Computed values

| crystal | symmetry | theory | calculated density [g/cm^3] | mean nearest-neighbor separation [Å] | a-axis length [Å] | c-axis length [Å] | average of the 6 shortest interatomic distances from the Au site [Å] |
|---|---|---|---|---|---|---|---|
| Ca2Mg3Au | R-3m | r²SCAN | 3.869 | 3.132 | 5.991 | 14.50 | 2.972 |